NO on Si-terminated NiSi2(111) with 15.6 preadsorbed Si atoms per nm² (in-plane cell area 1.15 nm²) was studied in rev-vdW-DF2 (remark: the surface itself rearranges), where its shortest bond from adsorbate N to surface Si equals 1.82 Å, its shortest bond from adsorbate O to surface Si equals 1.75 Å and its N-O bond length within the adsorbate equals 1.46 Å.